Calculated properties

1. CaBe2N2 (I4/mcm): PBEsol bulk elastic modulus 118 GPa